{"compound": "(101)-oriented alpha-cristobalite SiO2 with 4.9 Q3 Si-OH surface sites per nm²", "system": "band of the twist of CH2 bonded to C and O (the lower in wavenumber of 2 such; one mode per cell) at the reacting site after the step O-HfCl3* + glycol → O-HfCl2(OCH2CH2OH)* + HCl (earlier: HfCl4 binds at O-H and loses Cl as HCl), 1.6 nm² cell", "method": "rev-vdW-DF2", "remark": "not checked against measurements; the product may have lower forms", "infrared intensity (per cell, field normal to the surface) [km/mol]": 0.1}
{"compound": "2×1 Si(001) surface (clean except at the reaction site)", "system": "band of the Ge-H stretch of GeH bonded to three Si (one mode per cell) at the reacting site before the step Cl* + H* → HCl(g) (at the two atoms of one dimer (Si-Cl and Ge-H)), 2.4 nm² cell", "method": "r²SCAN+rVV10", "remark": "not checked against measurements", "infrared intensity (per cell, field normal to the surface) [km/mol]": 16}